compound  system  method  remark  result
bare TiC(100) surface  ordered monolayer of the phosphonic acid C4H11O3P (R-PO(OH)2 → RPO3H* + ½ H2, R = butyl), grafting density 4.29 molecules/nm², 2 per simulation cell  r2SCAN+rVV10 on rev-vdW-DF2 geometries  not checked against measurements  reaction energy per molecule relative to the uncoated surface and gas-phase molecules (negative = favorable) -2.17 eV; surface work function prior to functionalisation 4.55 eV
pristine W(110)  ordered monolayer of the carboxylic acid C12H25NO2 (R-COOH → RCOO* + ½ H2, R = 11-aminoundecyl), grafting density 4.72 molecules/nm², 1 per simulation cell  r2SCAN+rVV10 on rev-vdW-DF2 geometries  not checked against measurements; a carboxylate has bent over, and binds through its carbon too  reaction energy per molecule relative to the uncoated surface and gas-phase molecules (negative = favorable) -3.34 eV
pristine Ta(110)  ordered monolayer of the phosphonic acid C11H25O3P (R-PO(OH)2 → RPO3H* + ½ H2, R = undecyl), grafting density 4.35 molecules/nm², 1 per simulation cell  r2SCAN+rVV10 on rev-vdW-DF2 geometries  not checked against measurements  reaction energy per molecule relative to the uncoated surface and gas-phase molecules (negative = favorable) -4.11 eV; surface work function prior to functionalisation 5.01 eV
bare hexagonal La2O3(0001)  ordered monolayer of the sulfonic acid C12H26O3S (R-SO3H → RSO3* + H*, R = dodecyl, H* on a surface anion), 4.99 molecules per nm², 2 per cell  rev-vdW-DF2  not checked against measurements; includes a rearrangement of the surface  reaction energy per molecule relative to the uncoated surface and gas-phase molecules (negative = favorable) -2.63 eV; SAM formation energy per area vs the unfunctionalized surface and gas-phase precursor (favorable when negative) -13.1 eV/nm²
bare NiAl(110) surface  ordered monolayer of the phosphonic acid C11H23O3P (R-PO(OH)2 → RPO3H* + ½ H2, R = undec-10-enyl), grafting density 3.46 molecules/nm², 2 per simulation cell  r2SCAN+rVV10 on rev-vdW-DF2 geometries  not checked against measurements  reaction energy per molecule relative to the uncoated surface and gas-phase molecules (negative = favorable) -3.06 eV; surface work function prior to functionalisation 4.87 eV
bare β-Mo2N(001)  ordered monolayer of the thiol C12H26S (R-SH → RS* + ½ H2, R = dodecyl), 3.69 molecules per nm², 2 per cell  rev-vdW-DF2  not checked against measurements; r2SCAN+rVV10's magnetism here may be an artefact; the uncoated surface has a lower, rebuilt form  reaction energy per molecule relative to the uncoated surface and gas-phase molecules (negative = favorable) -3.03 eV; SAM formation energy per area vs the unfunctionalized surface and gas-phase precursor (favorable when negative) -11.2 eV/nm²
bare rutile TiO2(110)  ordered monolayer of the sulfonic acid C6H6O3S (R-SO3H → RSO3* + H*, R = phenyl, H* on a surface anion), grafting density 5.23 molecules/nm², 2 per simulation cell  r2SCAN+rVV10 on rev-vdW-DF2 geometries  not checked against measurements; sensitive to the slab's thickness; not every molecule is bonded to the surface; protons moved, so the layer isn't quite the equation's product  reaction energy per molecule relative to the uncoated surface and gas-phase molecules (negative = favorable) -1.88 eV
bare rutile SnO2(110)  ordered monolayer of the carboxylic acid C19H38O2 (R-COOH → RCOO* + H*, R = octadecyl, H* on a surface anion), grafting density 4.66 molecules/nm², 2 per simulation cell  r2SCAN+rVV10 on rev-vdW-DF2 geometries  not checked against measurements; sensitive to the slab's thickness; not every molecule is bonded to the surface; protons moved, so the layer isn't quite the equation's product  reaction energy per molecule relative to the uncoated surface and gas-phase molecules (negative = favorable) -3.56 eV
bare AlN(10-10) surface  ordered monolayer of the sulfonic acid C8H18O3S (R-SO3H → RSO3* + H*, R = octyl, H* on a surface anion), grafting density 2.59 molecules/nm², 2 per simulation cell  rev-vdW-DF2  not checked against measurements  reaction energy per molecule relative to the uncoated surface and gas-phase molecules (negative = favorable) -5.46 eV; SAM formation energy per area vs the unfunctionalized surface and gas-phase precursor (favorable when negative) -14.1 eV/nm²
pristine Al(111)  ordered monolayer of the thiol C4H10S (R-SH → RS* + ½ H2, R = butyl), grafting density 3.63 molecules/nm², 1 per simulation cell  optB88-vdW on rev-vdW-DF2 geometries  not checked against measurements; a thicker slab binds a little more weakly  reaction energy per molecule relative to the uncoated surface and gas-phase molecules (negative = favorable) -1.64 eV
bare rutile GeO2(110)  ordered monolayer of the thiol C6H6S (R-SH → RS* + H*, R = phenyl, H* on a surface anion), grafting density 4.2 molecules/nm², 3 per simulation cell  BEEF-vdW on rev-vdW-DF2 geometries  not checked against measurements; sensitive to the slab's thickness; not every molecule is bonded to the surface; protons moved, so the layer isn't quite the equation's product  reaction energy per molecule relative to the uncoated surface and gas-phase molecules (negative = favorable) -1.02 eV
bare tetragonal SrTiO3(001), SrO-ended  ordered monolayer of the alcohol C12H26O (R-OH → RO* + H*, R = dodecyl, H* on a surface anion), grafting density 3.3 molecules/nm², 1 per simulation cell  BEEF-vdW on rev-vdW-DF2 geometries  not checked against measurements  reaction energy per molecule relative to the uncoated surface and gas-phase molecules (negative = favorable) -1.87 eV